crystal  system  method  remark  result
the reaction CH3C(O)CHCCH2* → CH3C(O)CHCCH* + H* on Al/Ir-terminated IrAl(110)  -  harmonic transition-state theory on r2SCAN+rVV10//rev-vdW-DF2  the same calculation in rev-vdW-DF2 missed its lab check on barriers  log10 kf(200 °C) in s⁻¹ 9.1; log10 kf(300 °C) in s⁻¹ 9.8; log10 kf(400 °C) in s⁻¹ 10.2; log10 of the reverse reaction rate per site in s⁻¹ at unit coverages and 300 °C 1.3; log₁₀ of the surface reaction probability per collision from the gas phase at 300 °C 0.0
decomposition of chemisorbed or physisorbed CH2N to surface-bound HCN and H on N/Ti-terminated TiN(100)  -  harmonic transition-state theory on rev-vdW-DF2  this method missed its lab check on barriers  log10 kf(200 °C) in s⁻¹ 3.1; log10 kf(300 °C) in s⁻¹ 4.7; log10 kf(400 °C) in s⁻¹ 5.9; log10 of the reverse reaction rate per site in s⁻¹ at unit coverages and 300 °C 13.1
the reaction HCN* → CN* + H* on Si-terminated TiSi(210) (axes b < c < a)  -  harmonic transition-state theory on RPBE//rev-vdW-DF2  -  log10 kf(200 °C) in s⁻¹ 3.9; log10 kf(300 °C) in s⁻¹ 5.6; log10 kf(400 °C) in s⁻¹ 6.7; log10 of the reverse reaction rate per site in s⁻¹ at unit coverages and 300 °C 7.6; log₁₀ of the surface reaction probability per collision from the gas phase at 300 °C -3.7
the reaction Ru(C6H6)(chd)* → Ru(cyclo[CCHCHCHCHCH])(chd)* + H* on Ru(0001) precovered with 7.5 NH per nm²  1.59 nm² cell, chd: 1,3-cyclohexadiene  harmonic transition-state theory on optB88-vdW//rev-vdW-DF2  the same calculation in rev-vdW-DF2 missed its lab check on clean surfaces' barriers; may be too fast, as any rise to the separated fragments isn't counted  log10 kf(200 °C) in s⁻¹ 2.5; log10 kf(300 °C) in s⁻¹ 4.1; log10 kf(400 °C) in s⁻¹ 5.3; log10 of the probability of reaction per impinging gas molecule at 300 °C, provided the layer does not block it -4.8
BH2OC(CH3)(CHC(CH3)(O))(a) → BHOC(CH3)(CHC(CH3)(O))(a) + H(a) on copper(111)  -  harmonic transition-state theory on r2SCAN+rVV10//rev-vdW-DF2  the same calculation in rev-vdW-DF2 missed its lab check on barriers  log10 kf(200 °C) in s⁻¹ 7.9; log10 kf(300 °C) in s⁻¹ 8.9; log10 kf(400 °C) in s⁻¹ 9.5; log10 of the reverse reaction rate per site in s⁻¹ at unit coverages and 300 °C 9.9; log₁₀ of the surface reaction probability per collision from the gas phase at 300 °C -2.9
reaction CH3C(CH2)C(CH3)CH3* → dmbd* + H* on Ru/Si-terminated CsCl-type RuSi(110)  dmbd: 2,3-dimethylbutadiene  harmonic transition-state theory on r2SCAN+rVV10//rev-vdW-DF2  the same calculation in rev-vdW-DF2 missed its lab check on barriers  log10 kf(200 °C) in s⁻¹ 7.0; log10 kf(300 °C) in s⁻¹ 8.1; log10 kf(400 °C) in s⁻¹ 8.9; log10 of the reverse reaction rate per site in s⁻¹ at unit coverages and 300 °C 7.0
elementary step CH3CH2OH* → CH3CH2O* + H* on CO-covered Rh(111) with 9.9 preadsorbed CO per nm²  slab cell with a surface area of 1.01 nm²  harmonic transition-state theory on r2SCAN+rVV10//rev-vdW-DF2  the same calculation in rev-vdW-DF2 missed its lab check on clean surfaces' barriers; the slab's lower magnetic state isn't used  log10 kf(200 °C) in s⁻¹ -0.1; log10 kf(300 °C) in s⁻¹ 2.2; log10 kf(400 °C) in s⁻¹ 3.9; log10 of the reverse reaction rate per site in s⁻¹ at unit coverages and 300 °C 4.8; log10 of the probability of reaction per impinging gas molecule at 300 °C, provided the layer does not block it -6.8
reaction TiCp2* + H* → Ti(Cp)* + CpH* on Al-terminated Al3Ti(110)  -  harmonic transition-state theory on rev-vdW-DF2  this method missed its lab check on barriers; a bond is so stretched that an adsorbate may be little more than its pieces; a lower path, on which other bonds change too, may exist; the barrier may be far too high, as the path may not begin at the reactant's lowest pose; the path may not begin at the reactant's pose; DFT didn't follow the whole path  log₁₀(k1/s⁻¹), forward step, per site with θ = 1 for each adsorbed reactant, T = 200 °C 3.5; log₁₀(k1/s⁻¹), forward step, per site with θ = 1 for each adsorbed reactant, T = 300 °C 5.1; log₁₀(k1/s⁻¹), forward step, per site with θ = 1 for each adsorbed reactant, T = 400 °C 6.2